CaTiO3–CaZrO3 perovskite superlattice with (111) orientation, period: 1 + 1 cation planes, stress: zero, space group: P21/c by DD-PBE0 on r2SCAN+rVV10 geometries (remark: not checked against measurements) -> calculated electronic band gap 4.76 eV
Al_Hf in the TiN(001)/m-HfO2(010)/TiN(001) stack with 3.7 excess O per nm², N = 9.4×10¹³ cm⁻², m-HfO2 site coordinated to 7 O, 8.4 Å from the electrode's outermost plane at interface 1 by r²SCAN (remark: one site in one model) -> defect charge q for the Fermi level at that of the electrode -1 e, Bader charge transfer from defect to electrode, in electrons gained by the electrode -0.46, Q_Bader(Al) 2.60 e, length of the shortest bond formed by the Al atom, with O 1.860 Å
m-HfO2, complex formed by a tungsten-for-hafnium substitution and a sulfur-for-oxygen substitution, charge 0, spin 1, on the O site with 3 Hf at a mean 2.08 Å, about C1 symmetry, nucleus: Hf with 6 O at 2.03 to 2.34 Å and 1 S at 2.39 Å, 4.4 Å from the atom with the most spin by r2SCAN on HSE06 geometries (remark: hardly checked against measurements for such a metal; the isotropic part lacks core polarization) -> A_iso(¹⁷⁷Hf) 11.6 MHz, ¹⁷⁷Hf dipolar HFC A_dip (A∥ = A_iso + 2A_dip) 0.83 MHz
Ge(111), with one H on each top Ge atom, after replacing 2.4 H per nm² by Cl, removal of one surface atom as GeCl2(g), 1.25 nm² cell by r2SCAN+rVV10 (remark: not checked against measurements; an upper bound) -> ΔE_removal at the most favorable site found, with any ligands drawn from the surface 4.86 eV
pristine Pt(111), C atom (in C2H5Al; bonded to 3 H and C) of reacted AlEt3 (split into C2H5Al (on Pt) and 2 × C2H5 (on Pt)), adsorbate coverage of 0.94 per nm² by r2SCAN ΔSCF on r2SCAN+rVV10 geometries (remark: not checked against measurements; other products may be lower; a charge-transfer final state, so the main line may lie higher) -> core-level C 1s binding-energy shift (relative to C bonded to 3 H and C in gaseous AlEt3, after adding the adsorbate-free surface's work function) -0.23 eV, final-state (screening) part of the C 1s shift (relative to C bonded to 3 H and C in gaseous AlEt3, after adding the adsorbate-free surface's work function) -1.61 eV
H2 adsorbate on a clean In0.5Ga0.5As(110) substrate, undissociated, 0.69 molecules/nm² by RPBE-D3//r2SCAN+rVV10 (remark: the same calculation in r2SCAN+rVV10 missed its lab check; the alloy is an ordered stand-in) -> E_ads (negative for stable adsorption) -0.07 eV
cubic BN, copper-for-boron substitution, spin-polarized, total moment 1 μB at charge state -1 and 0 μB at charge state -2 by DD-r2SCAN -> (-1/-2) charge transition level above the VBM 4.26 eV, (-1/-2) charge transition level below the CBM 2.42 eV
F on O's site in amorphous In-Ga oxide (In:Ga = 2:1), at an O site originally bonded to Ga at 1.87 Å, Ga at 1.89 Å, In at 2.41 Å, In at 2.47 Å by HSE06 (relaxed in HSE06) (remark: a learned potential made the glass; not checked against measurements; one site in one model; one of its charges may have a lower form; includes a lasting rearrangement of the glass) -> (+1/-1) charge transition level below the CBM -0.51 eV
a single Ge adatom on TiN(111), with a full layer of NH in the places of the next N by rev-vdW-DF2 (remark: not checked against measurements; an idealized termination) -> E_ads (vs. isolated atom, negative = bound) -3.230 eV
atomic N adsorbed on AlN(0001), with three F for every four top Al atoms, 1.00 adsorbates per nm² by HSE06-D3//r2SCAN+rVV10 (remark: not checked against measurements; the slab has an unscreened polarization field; a bond of the surface opens) -> E_ads (negative for stable adsorption) -2.46 eV, Ead referenced to 0.5 N2 2.44 eV
Pca2_1 Hf0.5Zr0.5O2 (001) slab in vacuum (6 cation layers), c-axis polar, Hf and Zr planes alternating, (1×2) cell, 2 OH⁻ adsorbed at the positive polar face and 2 H⁺ at the negative polar face, 2 Dy substituted for Hf and 1 O vacancy in each 53 Å² cell, dopants in the first cation layer of the positive polar face by one-shot HSE06 on r2SCAN+rVV10 orbitals and geometries (remark: not checked against measurements; includes a lasting rearrangement of the host) -> solution energy per dysprosium atom from bixbyite Dy2O3, releasing monoclinic HfO2 -0.248 eV per Dy
In-Ga-O in the amorphous phase (In:Ga at. ratio 1:1), O atom (bonded to 1 In and 2 Ga; 3.19 Å from the defect) at an O vacancy holding two H (charge +2; as one H on metal and a hydroxyl; the missing O was bonded to 3 Ga; nearest metals Ga at 1.9 Å, Ga at 2.0 Å, Ga at 2.4 Å, In at 3.3 Å and Ga at 3.3 Å) by LAK on r2SCAN geometries (remark: such values missed their lab check; a learned potential made the glass) -> ¹⁷O C_Q 3.51 MHz